Calculated properties

CaCo2Si2 in #139, r2SCAN-relaxed structure | LAK | ρ₀λ product along a (constant mean free path approximation) 19.0 ×10⁻¹⁶ Ω m² | resistivity–mean free path product for transport along c, constant-λ approximation 12.7 ×10⁻¹⁶ Ω m² | ρλ product (constant mean free path, from the direction-averaged conductivity) 16.3 ×10⁻¹⁶ Ω m²
an isolated pair of neutral Zn and In atoms, lowest electronic state found, the interaction energy over the bare nuclei's repulsion | scalar-relativistic r2SCAN (remark: not checked against measurements) | V(r)/[Z₁Z₂e²/(4πε₀r)] at a separation of 0.3 Å 0.129 | V(r)/[Z₁Z₂e²/(4πε₀r)] at a separation of 0.35 Å 0.101 | V(r)/[Z₁Z₂e²/(4πε₀r)] at a separation of 0.4 Å 0.0807 | V(r)/[Z₁Z₂e²/(4πε₀r)] at a separation of 0.45 Å 0.0653 | V(r)/[Z₁Z₂e²/(4πε₀r)] at a separation of 0.5 Å 0.0517 | V(r)/[Z₁Z₂e²/(4πε₀r)] at a separation of 0.6 Å 0.0331